Computed values

K4BeP2 (R-3m) by PET-OMat-S (machine-learned potential) => lattice thermal conductivity (κxx + κyy + κzz)/3 at room temperature 1.122 W/m·K, phonon thermal conductivity κph in the plane normal to c at room temperature 1.089 W/m·K, phonon thermal conductivity along the c-axis at room temperature 1.190 W/m·K, average κL at room temperature (isotopically pure) 1.124 W/m·K